| crystal | symmetry | functional | result |
|---|---|---|---|
| Ra2LuPoO6 | Fm-3m | r²SCAN | interband ε2 (3 eV) 0.48; interband ε2 (5 eV) 0.74 |
| Y2RhIn8 | P4/mmm | r²SCAN | interband ε2 (0.5 eV) 46; interband ε2 (0.75 eV) 40; interband ε2 (1 eV) 43; interband ε2 (1.25 eV) 39; interband ε2 (1.5 eV) 34; interband ε2 (2 eV) 28 |
| CaNi2In2 | C2/m | r²SCAN | interband ε2 (3 eV) 9.4; interband ε2 (5 eV) 5.8 |
| W3NiP4 | Pm | r²SCAN | interband ε2 (3 eV) 17; interband ε2 (5 eV) 14 |